Calculated properties

According to PBE, Lu2Co21B6 (space group Fm-3m) has a formation energy of -0.23 eV/atom.
At the SevenNet-l3i5 (machine-learned potential) level, ZnCdSSe (space group Cm, monoclinic) shows a formation energy of -0.68 eV/atom.
According to r2SCAN, LaBaLiTeO₆ (space group F4̄3m, cubic) (remark: doubtful) has a formation energy of -2.49 eV/atom.
At the MS2 level, MoRuCN (space group P3m1, trigonal) (remark: doubtful: it includes the strain energy of another functional's geometry) shows a formation energy of 0.14 eV/atom.
At the PET-OMAD-S (machine-learned potential) level, Ga₂NP (space group R3m, rhombohedral) shows a formation energy of -0.25 eV/atom.
According to r²SCAN+rVV10, BaGeCO (space group P3m1, trigonal) has a formation energy of 0.19 eV/atom.
According to LDA, NiPtGe (space group I4̄m2, tetragonal) (remark: doubtful: it includes the strain energy of another functional's geometry) has a formation energy of -0.30 eV/atom.
According to PET-OMat-S (machine-learned potential), Mn2AlBi (space group Pmn21) has a formation energy of 0.18 eV/atom.
At the PBE level, LaInSb (space group I41md) shows a formation energy of -0.60 eV/atom.
At the RPBE level, YHf₂ (space group R3̄m, rhombohedral) (remark: doubtful: it includes the strain energy of another functional's geometry) shows a formation energy of 0.17 eV/atom.
According to PBEsol, NbTiO₄ (space group Cmmm, orthorhombic) (remark: doubtful: it includes the strain energy of another functional's geometry) has a formation energy of -2.90 eV/atom.
At the LDA level, HgZnS₂ (space group P3m1, trigonal) shows a formation energy of -0.56 eV/atom.
At the PBEsol level, Al₂BiLa₃O₉ (space group P4/mmm, tetragonal) shows a formation energy of -2.72 eV/atom.
According to PET-OMat-S (machine-learned potential), MoSiC2 (space group P63mc) has a formation energy of 0.26 eV/atom.
At the MACE-MPA-0 (machine-learned potential) level, Sr3ZrHf2O9 (space group P4/mmm) shows a formation energy of -3.46 eV/atom.
At the PBEsol level, MnRuPt4Al2 (space group R-3m) (remark: doubtful) shows a formation energy of -0.44 eV/atom.
At the r2SCAN level, Bi₂GaIn (space group P4/mmm, tetragonal) shows a formation energy of 0.17 eV/atom.
According to PET-OMat-S (machine-learned potential), Pd2CuSn (space group P-6m2) has a formation energy of -0.18 eV/atom.
According to MS2, WPtS₄ (space group P2/m, monoclinic) (remark: doubtful: it includes the strain energy of another functional's geometry) has a formation energy of -0.26 eV/atom.
According to SCAN, Ti₂BaSrO₆ (space group Pmm2, orthorhombic) (remark: doubtful: it includes the strain energy of another functional's geometry) has a formation energy of -3.48 eV/atom.
According to PET-OMAD-S (machine-learned potential), GeYSb₃Te₇ (space group P3m1, trigonal) (remark: doubtful: it includes the strain energy of another functional's geometry) has a formation energy of -0.37 eV/atom.
At the PET-OMAD-S (machine-learned potential) level, Ga₂PAs (space group P3m1, trigonal) shows a formation energy of -0.34 eV/atom.
At the PET-MAD-S 1.6+D3(BJ) (machine-learned potential) level, SnGeS4 (space group P3m1) shows a formation energy of -0.46 eV/atom.
According to rVV10, wurtzite ZnS (space group P63mc) (started as wurtzite) (remark: doubtful: it includes the strain energy of another functional's geometry) has a formation energy of -0.92 eV/atom. As measured, ZnS (cubic, F-43m) has a formation enthalpy of -205.2 kJ/mol (298 K).
According to PW91, HfZrPb₂O₆ (space group I4mm, tetragonal) (remark: doubtful: it includes the strain energy of another functional's geometry) has a formation energy of -2.59 eV/atom.
According to PBE+D3, GaAlPSb (space group P3m1) has a formation energy of -0.28 eV/atom.
According to PBE+U, In₇EuK₂ (space group Cmcm, orthorhombic) has a formation energy of -0.26 eV/atom.
At the PBE+rVV10L level, GaAlIn₄As₆ (space group C222, orthorhombic) (remark: doubtful: it includes the strain energy of another functional's geometry) shows a formation energy of -0.24 eV/atom.
According to PET-MAD-S 1.6 (machine-learned potential), TaZr3Si3Ge (space group Pm) (remark: doubtful: the cells may differ in a second way, such as a distortion that only some of them made, so their differences needn't come from the stated change) has a formation energy of -0.80 eV/atom.
At the vdW-DF-cx level, Ni6Si2Ge (space group P-6) (remark: doubtful: it includes the strain energy of another functional's geometry) shows a formation energy of -0.49 eV/atom.
According to r2SCAN, Sn2Si3Ge5 (space group I-4m2) has a formation energy of 0.07 eV/atom.
According to RPBE, ZrHfSi₂O₈ (space group Pm, monoclinic) (remark: doubtful: it includes the strain energy of another functional's geometry) has a formation energy of -2.74 eV/atom.